Simulation summary

crystal, symmetry, system, theory, remark, result
open-framework Si (Si24), -, -, hybrid DFT (HSE06), -, longest distance from Si to its first shell of neighbours 2.372 Å
rhombohedral barium palladium gallium arsenide Ba2Pd6GaAs, R-3m, uniaxial strain ∥ [0001]: -1%, hybrid DFT (HSE06), -, "energy relative to the unstrained cell 0.426 meV/atom; uniaxial stress, positive in tension -0.587 GPa"
triclinic MoSeTe, P1, -, r2SCAN+D3(BJ), -, density of states within about 0.4 eV of the Fermi level 0.273 states/eV per atom
orthorhombic AuLi2S2Se2Ta, Fmm2, -, evGW@r2SCAN, -, computed band gap 1.9 eV
monoclinic C3GeSi4, Pm, -, DFT (PBEsol), -, density of states within about 0.2 eV of the Fermi level 0.134 states/eV per atom
orthorhombic C4Ge2SiSn, Aem2, -, GFN1-xTB (tight binding), -, volume 12 Å³/atom
rhombohedral La4PTe3, R-3m, -, hybrid DFT (HSE06), -, density of states within about 0.2 eV of the Fermi level 0.426 states/eV per atom
VAl4, I4/m, -, hybrid DFT (HSE06), -, formation energy -0.2 eV/atom
orthorhombic Cd2Pb3S3Se2, Imm2, -, LDA (VWN), -, electron effective mass 0.72 m_e
rhombohedral yttrium scandium oxide Y3ScO6, R-3, +2.25% equibiaxial strain in (10-10), hybrid DFT (HSE06), -, computed band gap 6.0 eV
tetragonal Ca5PdAg4 intermetallic, P4/mmm, -, OFR2, -, density of states within about 0.2 eV of the Fermi level 0.587 states/eV per atom
tetragonal zirconium tungsten carbide Zr4WC4, I4/m, -, hybrid DFT (HSE06), -, volume 13 Å³/atom
orthorhombic Nb6Mo5Pt intermetallic, Immm, -, DFT (r2SCAN), -, formation energy -0.2 eV/atom
rhombohedral potassium uranium fluoride KUF6, R-3, -, hybrid DFT (HSE06), doubtful; without LO-TO splitting, highest zone-center phonon 616 cm-1
cubic Bi2GaGe, Fm-3m, -, hybrid DFT (HSE06), -, computed band gap 0.0 eV
tetragonal Mg2HfIn intermetallic, P4/mmm, -, HSEsol, without LO-TO splitting, highest zone-center phonon 281 cm-1
tetragonal FeNiAu2 intermetallic, P4mm, -, PET-OMat-S (machine-learned potential), -, formation energy 0.1 eV/atom
rhombohedral Pb7Se5Te2, R3m, -, PET-OMAD-S (machine-learned potential), -, formation energy -0.3 eV/atom
rhombohedral scandium aluminum gallium nitride Sc5AlGaN7, R3m, -1% equibiaxial strain in (0001), DFT (r2SCAN), -, volume 11 Å³/atom
tetragonal TaW7 intermetallic, P4/mmm, -, N12, -, volume 16 Å³/atom
trigonal zirconium niobium gallium carbide Zr3NbGa2C2, P-3m1, "P-3m1 ordering, 0% unlike pairs", DFT (PBEsol), -, volume 16 Å³/atom
tetragonal ZrCo4Al5 intermetallic, P4/mmm, -, hybrid DFT (HSE06), doubtful: it includes the strain energy of another functional's geometry, formation energy -0.5 eV/atom
InGa2AlSb4, Fmm2, -, hybrid DFT (HSE06), doubtful: it includes the strain energy of another functional's geometry, energy relative to the I-4 order 2.269 meV/atom
monoclinic MnPt2Co3 intermetallic, C2/m, -, DFT (r2SCAN), -, largest spin moment on one atom 3.807 μB
hexagonal tungsten sulfide WS2, P-6m2, -, mTASK, doubtful, electron effective mass 0.40 m_e
monoclinic CsK2Pt2RbTe4, C2, +1% equibiaxial strain in (010), DFT (PBEsol), -, "energy relative to the unstrained cell 1.392 meV/atom; mean in-plane stress, positive in tension 0.652 GPa"
TiPt2Al, Fm-3m, -, hybrid DFT (HSE06), -, volume 15 Å³/atom
rhombohedral C6H18B3Cl6N3Ge3, R3c, -, HSE06+D3(BJ), -, elastic constant C33 13.12 GPa; elastic constant C44 3.91 GPa; Poisson's ratio (Hill average) 0.277
BaSrHfS4, Cmmm, -, DFT (LDA), -, computed band gap 0.6 eV
L10 AlTi, -, -, SCAN, -, density of states within about 0.2 eV of the Fermi level 0.760 states/eV per atom; mean Fermi velocity 4.171 10⁵ m/s
monoclinic C8H4N2S2, P21/c, at a pressure of 2 GPa, DD-r2SCANH, -, computed smallest direct gap 4.526 eV
tetragonal barium gallium silver oxide Ba2GaAgO4, P4/mmm, -, HSEsol, -, computed band gap 2.6 eV